Simulation summary

ScYSe2 in P-3m1, no. 164 | r2SCAN meta-GGA | density of states within about 0.4 eV of the Fermi level: 0.599 states/eV per atom
Al6Cu2NiPt in Cm, no. 8 | GGA-PBEsol | lowest optical phonon at the zone centre (negative if imaginary): 105.4 cm⁻¹
AlHf8 in I4/mmm, no. 139, (110) surface, 13.2 Å film | r2SCAN meta-GGA | mean distance to the nearest neighbour: 3.010 Å | distance between the film's outermost nuclei: 10.88 Å | shortest distance between two atoms: 2.955 Å
ζ-Sn3Cu10 in P63/m, no. 176, Ge dopant on a Sn site (Ge_Sn), 1 in 6 | HSE06 hybrid DFT (remark: doubtful: it includes the strain energy of another functional's geometry) | substitution energy: 0.29 eV
CrTi2HfC4 in C2/m, no. 12, (010) surface, 7.7 Å film | SevenNet-l3i5 (machine-learned potential) | surface energy: 2.96 J/m2
Fe3N2 in Pnma, (100) surface, 8.5 Å film | HSE06 hybrid DFT | density of states within about 0.2 eV of the Fermi level: 0.160 states/eV per atom | spin polarisation near the Fermi level: -45.47 % | largest spin moment on one atom: 3.290 μB
V2MoAl in P42/mmc | PET-OMat-S (machine-learned potential) | bulk modulus: 169 GPa
Al3AgLa3Ge2 in P31m, no. 157, neutral Ge vacancy (V_Ge), 27-atom cell | r2SCAN meta-GGA | density of states within about 0.4 eV of the Fermi level: 0.478 states/eV per atom
Ru2TaHf3 in P4/mmm, no. 123 | r2SCAN meta-GGA | lattice constant a: 3.227 Å | lattice constant c: 10.29 Å
NiCoZrHf in Amm2, no. 38, (110) surface, 3.8 Å film | r2SCAN meta-GGA | surface energy: 2.03 J/m2
uranium oxysulphide in P4/nmm, no. 129, Br dopant on a S site (Br_S), 1 in 8 | HSE06 hybrid DFT | net spin moment of the cell: 16.93 μB | largest spin moment on one atom: 1.750 μB
Fe6Cr2MoMn3 in Immm | PET-OMat-S (machine-learned potential) | energy of formation: 0.09 eV/atom